First-principles data

non-crystalline InGaZnO4 formed by cooling at 270 kelvin per picosecond, In atom (bonded to 5 O at 2.04 to 2.26 Å), undefected host, quenched structure no. 4 | LAK on r2SCAN geometries (remark: such values missed their lab check, which had only other elements; a learned potential made the glass) | C_Q (e²qQ/h) of ¹¹⁵In: -198 MHz